According to r²SCAN+rVV10, Cs2Zn13Al2 (space group P321, #150) has a computed band gap of 0.00 eV.